formula & system & theory & Ti 3d character of the excess-electron orbital in the relaxed anion [%] & Cl 3p character of the excess-electron orbital in the relaxed anion [%] & share of the attached electron's orbital in the relaxed anion not accounted for by the isolated atoms' occupied shells [%] & rms radius of the added electron's orbital at the anion equilibrium geometry [Å] \\
\hline
gaseous TiCl4(py) & name: tetrachloro(pyridine)titanium & ωB97M-V//ωB97X-D3(BJ) & 76 & 16 & 7 & 1.3 \\